Simulation summary

At the GGA-PBEsol level, the neutral point defect v_{O} (6-fold site) in Ba₂Sc₂O₅ (Ima2, no. 46) (simulation box of 36 atoms) (remark: doubtful: the moment doesn't fit the electron count, so bands are partly filled on this k-mesh) shows a net spin magnetisation per cell of 1.889 Bohr magnetons and a largest on-site spin moment of 0.034 Bohr magnetons.
At the DFT-LDA level, the point defect As_{O} (site 1 of 2) in minium (trilead tetraoxide) (1 of 16 replaced) shows a net spin magnetisation per cell of 0.961 Bohr magnetons and a largest on-site spin moment of 0.456 Bohr magnetons.
According to DFT-LDA, a neutral Ca vacancy in KCaCl3 (Cmcm) (30-atom cell) has a net spin magnetisation per cell of 2 Bohr magnetons.
According to r2SCAN+rVV10, a neutral Mn vacancy in MnGeCl4 (C2/m) (36-atom cell) has a net spin magnetisation per cell of 23 Bohr magnetons and a largest on-site spin moment of 4.523 Bohr magnetons.
According to r2SCAN+D3(BJ)-ATM, the point defect Nb_{Hf} (site 1 of 2) in Hf₄ZrS₁₀ (P-3m1, no. 164) (1 of 12 replaced) has a net spin magnetisation per cell of 1 Bohr magnetons and a largest on-site spin moment of 0.602 Bohr magnetons.
According to r2SCAN+D3(BJ)-ATM, the neutral point defect v_{Ti} (site 1 of 3) in Ti₃GeO₈ (P2, no. 3) (simulation box of 24 atoms) has a net spin magnetisation per cell of 4 Bohr magnetons and a largest on-site spin moment of 0.754 Bohr magnetons.
According to GGA-PBEsol, the point defect Cl_{N} in B1 aluminium nitride (6.25% Cl doping) (remark: doubtful: the moment doesn't fit the electron count, so bands are partly filled on this k-mesh) has a net spin magnetisation per cell of 0.980 Bohr magnetons and a largest on-site spin moment of 0.130 Bohr magnetons.
According to r²SCAN, P substituting for O (next to 2 Ca and 4 Sr) in Sr3CaO4 (Cmmm) (1 in 16) has a net spin magnetisation per cell of 1 Bohr magnetons and a largest on-site spin moment of 0.577 Bohr magnetons.
At the B3LYP level, the point defect Ga_{Sn} in MgSnN₂ (magnesium tin nitride) (I-42d, no. 122) (1 of 8 replaced) (remark: doubtful) shows a net spin magnetisation per cell of 1 Bohr magnetons.
At the GGA-PBEsol level, P substituting for O in delafossite CuAlO2 (R-3m) (1 in 14) shows a net spin magnetisation per cell of 1 Bohr magnetons and a largest on-site spin moment of 0.217 Bohr magnetons.
According to GGA-PBEsol, Pb substituting for P (4-fold site) in MgP4 (P-1) (1 in 24) (remark: doubtful) has a net spin magnetisation per cell of 0.491 Bohr magnetons and a largest on-site spin moment of 0.077 Bohr magnetons.
According to r2SCAN+D3(BJ), the neutral point defect v_{Al} (site 2 of 2) in In₃Al₃B₂N₈ (Cmm2, no. 35) (simulation box of 32 atoms) has a net spin magnetisation per cell of 3 Bohr magnetons and a largest on-site spin moment of 0.449 Bohr magnetons.